First-principles data

triclinic FMnO4P (No. 2) by r2SCAN+U => electron density of states mass 3.2 m_e, effective density of conduction states at 300 K 1.4e+20 per cm³, distance to the next conduction band of its spin 1.23 eV, distance to the conduction bottom of the other spin 1.65 eV, hole mass 3.6 m_e, hole density of states mass 4.1 m_e
monoclinic BrCs5H4 (No. 12) by r2SCAN+rVV10 => electron density of states mass 2.1 m_e, effective density of conduction states at 300 K 7.9e+19 per cm³, distance to the next conduction band 0.23 eV, hole mass 2.0 m_e, hole density of states mass 4.6 m_e, effective density of valence states at 300 K 2.5e+20 per cm³
orthorhombic BiCaO5V (No. 61) by r²SCAN => electron density of states mass 7.4 m_e, effective density of conduction states at 300 K 5e+20 per cm³, distance to the next conduction band 0.00 eV, hole mass 6.8 m_e, hole density of states mass 8.5 m_e, effective density of valence states at 300 K 6.2e+20 per cm³
Na2Ca2(CO3)3 (Amm2) by r²SCAN => electron density of states mass 0.75 m_e, effective density of conduction states at 300 K 1.6e+19 per cm³, distance to the next conduction band 0.55 eV, hole mass 3.0 m_e, hole density of states mass 3.5 m_e, effective density of valence states at 300 K 1.6e+20 per cm³
trigonal CaCl6InTl (No. 163) by r2SCAN+rVV10 => electron density of states mass 1.2 m_e, effective density of conduction states at 300 K 3.4e+19 per cm³, distance to the next conduction band 0.18 eV, hole mass 1.2 m_e, hole density of states mass 2.5 m_e, effective density of valence states at 300 K 9.7e+19 per cm³
C9H14N2O2 (P-1) by r2SCAN+rVV10 => electron density of states mass 12 m_e, effective density of conduction states at 300 K 1e+21 per cm³, distance to the next conduction band 0.03 eV, hole mass 5.3 m_e, hole density of states mass 7.2 m_e, effective density of valence states at 300 K 4.8e+20 per cm³
Ba2FeO4 (P21/c) by r2SCAN+U => electron density of states mass 12 m_e, effective density of conduction states at 300 K 1e+21 per cm³, distance to the next conduction band of its spin 0.00 eV, hole mass 20 m_e, hole density of states mass 18 m_e, effective density of valence states at 300 K 1.9e+21 per cm³
monoclinic Al2O6SiSr (No. 15) by r²SCAN => electron density of states mass 0.46 m_e, effective density of conduction states at 300 K 7.8e+18 per cm³, distance to the next conduction band 2.21 eV, hole mass 2.9 m_e, hole density of states mass 3.0 m_e, effective density of valence states at 300 K 1.3e+20 per cm³